Computed values

- Rh4Zn3Si [I4/mmm]: DFT-r2SCAN reflectivity for light of wavelength 450 nm 50 %, reflectivity for light of wavelength 550 nm 50 %, reflectivity for light of wavelength 633 nm 48 %, reflectivity for light of wavelength 650 nm 49 %
- Ba3PuSe7 [Imm2, #44]: r2SCAN+rVV10 magnetisation μ_0M 0.14 T